[r²SCAN] amorphous oxide with a metal composition of In:Ga:Zn = 2:1:1, O atom (bonded to 3 In and 1 Ga at 2.07 to 2.20 Å), non-defective cell, melt-quench realization 6 (remark: such values missed their lab check; a learned potential made the glass): nuclear quadrupole coupling constant C_Q of ¹⁷O = 3.25 MHz, quadrupolar asymmetry parameter ηQ = 0.74
[LAK + Boltzmann transport with a constant mean free path] Al2Pd5Y in I4/mmm, cell and coordinates from the r²SCAN meta-GGA (remark: not checked against measurements): [ρ(B) − ρ(0)]/ρ(0) (orbital, B ⊥ J, mean of three axes, Bλ = 100 T nm) = 0.90 %, [ρ(B) − ρ(0)]/ρ(0) (orbital, B ⊥ J, mean of three axes, Bλ = 1000 T nm) = 31 %, orbital Δρ/ρ (B ∥ I, three-axis average, Bℓ = 100 T nm) = 0.31 %, orbital Δρ/ρ (B ∥ I, three-axis average, Bℓ = 1000 T nm) = 11 %